First-principles data

1. the first transition state in the aqueous cleavage of the Si-Ge bond of Si(OH)3-Ge(SiH3)3 (a cluster model of SiGe) by HF2⁻, 3 further explicit waters, etchant at 1 mol/L, associative path; at this point: Si-F forms and H transfer: B3LYP-D4/C-PCM Si–Ge distance to the leaving group 2.384 Å, magnitude of the imaginary vibrational frequency 165 1/cm, Si-F distance (forming bond) 2.216 Å, angle of the bond being formed to the leaving-group bond 80 °
2. second transition structure in the aqueous cleavage of the Si-Ge bond of Si(GeH3)3-GeH3 (a cluster model of SiGe) by HF2⁻ in the presence of NH4⁺, 3 further explicit waters, etchant at 1 mol/L, its parts already together, direct path with no adduct; at this point: H transfer: B3LYP-D4/C-PCM Si–Ge distance to the leaving group 3.969 Å, magnitude of the imaginary vibrational frequency 1156 1/cm